Calculations on Ag3Cu2 (C2/m) with DFT (r2SCAN) yield a formation energy of 0.1 eV per atom. With DFT (r2SCAN), we obtain for CdMg4SSe4 (I-4m2) a formation energy of -1.4 eV per atom. Calculations on Ti4ZnInO2 (P-6m2) with DFT (r2SCAN) yield a formation energy of -1.4 eV per atom. With vdW-DF-cx, we obtain for SrHgSi (P6_3/mmc) a formation energy of -0.5 eV per atom. Calculations on K3SbTe4 (I-43m) with DFT (PBEsol) yield a formation energy of -0.6 eV per atom. With DFT (r2SCAN), we obtain for ScAu5 (F-43m) a formation energy of -0.3 eV per atom. Calculations on CuCoZnGa (F-43m) with DFT (r2SCAN) yield a formation energy of -0.1 eV per atom. Calculations on TaSi3CGe3 (R3m) with DFT (PBEsol) yield a formation energy of 0.2 eV per atom. With RPA@r2SCAN, we obtain for KAgH2F4 (I422) a formation energy of -1.8 eV per atom. Calculations on CaScNi2Al4 (Amm2) with r2SCAN-L (remark: doubtful: it includes the strain energy of another functional's geometry) yield a formation energy of -0.6 eV per atom. With SevenNet-l3i5 (machine-learned potential), we obtain for Mg2Co3Ga (R-3m) a formation energy of -0.1 eV per atom. Calculations on Hf2CO (P4/mmm) with DFT (r2SCAN) (remark: doubtful) yield a formation energy of -1.8 eV per atom. With optB88-vdW, we obtain for SrCu2GaSn (Imm2) a formation energy of -0.3 eV per atom. With r2SCAN+rVV10, we obtain for Pt2Ag3 (R-3m) a formation energy of -0.1 eV per atom. With MACE-MPA-0+D3(BJ) (machine-learned potential), we obtain for Zr2NiS4 (Cm) a formation energy of -1.5 eV per atom. With DFT (LDA), we obtain for RbCsO (F-43m) a formation energy of -1.2 eV per atom. Calculations on LaZrPd2 (P4/mmm) with rev-vdW-DF2 (remark: doubtful: it includes the strain energy of another functional's geometry) yield a formation energy of -0.7 eV per atom. Calculations on Li2CdSnS3Se (Cm) with vdW-DF3-opt1 yield a formation energy of -0.9 eV per atom. Calculations on Sn2GeSi2 (R-3m) with optB86b-vdW (remark: doubtful: it includes the strain energy of another functional's geometry) yield a formation energy of 0.2 eV per atom. With DFT (r2SCAN), we obtain for W3MoSi8 (P4/mmm) a formation energy of -0.4 eV per atom. Calculations on Na2Li2BaP2 (R-3m) with WC yield a formation energy of -0.7 eV per atom. Calculations on Ru2Ga2Ge (P-3m1) with r2SCAN+D3(BJ)-ATM yield a formation energy of -0.2 eV per atom. Calculations on Ni6SnPb (Cmmm) with hybrid DFT (HSE06) yield a formation energy of 0.0 eV per atom. Calculations on BaZnIn3 (I-4m2) with DFT (r2SCAN) yield a formation energy of -0.4 eV per atom. With r2SCAN+rVV10, we obtain for MgLaZnIn2 (I4mm) a formation energy of -0.4 eV per atom. With MACE-MPA-0 (machine-learned potential), we obtain for Nb3Rh (Fm-3m) a formation energy of -0.2 eV per atom. With DFT (PBEsol), we obtain for Ba3HfZr2O9 (P-3m1) a formation energy of -3.4 eV per atom. With DFT (r2SCAN), we obtain for Ga2Al3 (R-3m) a formation energy of 0.1 eV per atom. With DFT (r2SCAN), we obtain for NaAgCdSiTe4 (I-4) a formation energy of -0.4 eV per atom. With r2SCAN+rVV10, we obtain for SnGeTe3 (R-3) a formation energy of 0.0 eV per atom. With DFT (LDA), we obtain for AuPt2 (P-3m1) a formation energy of 0.0 eV per atom. Calculations on Ca5MgSe6 (Cm) with DFT (PBEsol) yield a formation energy of -1.6 eV per atom.